DFT results

HCOOH* → HCO* + OH* on Mo(321); rev-vdW-DF2 (remark: this method missed its lab check); reaction barrier measured from the adsorbed reactant 0.24 eV; transition-state level on the energy profile, with the gas-phase reactant as zero -1.52 eV
decomposition of surface-bound RuO3 to surface-bound RuO2 and oxygen adatom on Ru(10-15); rev-vdW-DF2 (remark: this method missed its lab check; the barrier may be too low, as DFT didn't follow the whole path); reaction barrier measured from the adsorbed reactant 0.16 eV; transition-state level on the energy profile, with the gas-phase reactant as zero -6.20 eV